Calculated properties

When a Ga dangling bond with two As and one O back-bond near the Al2O3/Ga-terminated GaAs(001) interface (0.8 Å into the GaAs from interface 1, the upper cation-terminated (001) face of GaAs against Al2O3, total charge 0, reaction: Ga• + HF → Ga-F + H) is calculated with HISS + transition-state theory with a kT/h prefactor (remark: one path at one site in one model; the released atom ends up bonded, not free; an end point may not be fully relaxed; not checked against measurements), the log10(k_reverse [s⁻¹]) at 125 °C, incl. ZPE is -0.8 and the log10(k_reverse [s⁻¹]) at 400 °C, incl. ZPE is 5.0.
When dichlorobis(cyclopentadienyl)hafnium adsorbed on a full inhibitor layer of acetic acid (bound by AcOH + OH* → C2H3O2* + H2O; 3.4 per nm²), less one molecule per cell, on amorphous SiO2 surface bearing 4.1 OH groups per nm² (1.45 nm² surface unit cell) is calculated with optB88-vdW//r²SCAN+rVV10 (remark: not checked against measurements; one patch of a glass that a learned potential made; the slab has a lower form), the adsorption energy for molecular (undissociated) adsorption, negative if favorable is -1.21 eV.
When Cl⁻ production by DEA to gas-phase CF2ClI with CF2I as the neutral fragment is calculated with B2GP-PLYP-D3(BJ)//ωB97X-D3(BJ) (remark: not checked against measurements), the thermochemical threshold at 0 K is -0.24 eV.
We ran LAK on r²SCAN geometries on an O atom (bonded to 2 In and 2 Zn; 3.97 Å from the defect) at an O vacancy holding one H (charge -1; as H on metal; the missing O was bonded to 3 In and 1 Zn; nearest metals Zn at 1.8 Å, In at 1.8 Å, In at 2.2 Å, Zn at 2.9 Å and In at 3.2 Å) in amorphous indium-zinc oxide (2:1 In:Zn) (remark: such values missed their lab check; a learned potential made the glass; it may ionize in a larger cell; metals trap two of the electrons, and in HSE06 such forms are almost never as stable as charge +1; the sign means little, as η is near 1) and found that its ¹⁷O quadrupole coupling constant (C_Q) is 3.09 MHz.